Computed values

crystal  symmetry  case  theory  remark  result
As2LaMgNi2  No. 164  -  PBEsol  -  density of states within about 0.2 eV of the Fermi level 0.503 states/eV per atom; shear modulus (Hill average) 56.24 GPa; Young's modulus (Hill average) 144.6 GPa; elastic constant C11 220.9 GPa; elastic constant C12 77.43 GPa; elastic constant C13 71.61 GPa
Ge2IrPd  No. 31  (010) surface plane, 11.1 Å film  optB88-vdW  -  work function 4.6 eV
AgSbTe2  P-3m1  neutral Ag vacancy (site 1 of 2), 36-atom cell  LDA  -  density of states within about 0.4 eV of the Fermi level 0.514 states/eV per atom
Ge4SiSn7  No. 156  neutral tin vacancy defect (v_Sn) (site 7 of 7), 36-atom cell, from the pure elements  SevenNet-0 (machine-learned potential)  -  formation energy 1.4 eV
MgO6V2Zr  No. 146  titanium substituting for vanadium (Ti_V) (site 1 of 2), 1 in 8  HSE06  -  theoretical gap between filled and empty levels 1.490 eV; net spin moment of the cell 15 μB; largest spin moment on one atom 2.255 μB
Ga2LaRh3  No. 191  neutral lanthanum vacancy defect (v_La), 36-atom cell  BEEF-vdW  -  density of states within about 0.4 eV of the Fermi level 0.492 states/eV per atom
C2TiV  No. 194  -  HSEsol  -  theoretical band gap 0.0 eV
Cl6MgV2  No. 12  atomically thin sheet, 1 layer  r2SCAN  not the ground state  theoretical band gap 2.4 eV
ordered InP0.8Sb0.2  -  (010) slab, about 11 Å thick ({110} on the underlying cubic axes)  HSE06  -  theoretical band gap 1.0 eV
CdZn2O3  I-4m2  (100) surface, 5.0 Å film  PET-OMat-S+D3(BJ) (machine-learned potential)  -  surface energy 1.1 J/m2
AuFe2Pd8  -  (001) slab, about 12 Å thick (on the ordered crystal's own axes), with Cu for the outermost Pd  HSE06  doubtful: the cells may be in different spin or electronic states, so their differences needn't come from the stated change  net magnetic moment 0.8 μB/atom
CaIrNiP2  I-4m2  -  r2SCAN+rVV10  -  formation energy -0.9 eV/atom
stannite Cu2SiTe4Zn  No. 121  arsenic substituting for tellurium (As_Te), 1 in 16  PET-MAD-S 1.6 (machine-learned potential)  -  substitution energy 0.4 eV
germanium carbide (GeC)  No. 156  aluminum substituting for germanium (Al_Ge) (site 5 of 5), 1 in 15  r2SCAN  -  substitution energy 0.0 eV
Cs2PbBrI3  Immm  -  PBEsol  -  mean electron effective mass 0.19 m_e
B4HfTa  No. 191  (11-20) surface plane, 4.7 Å film  rMS-RPBEl  -  work function 4.5 eV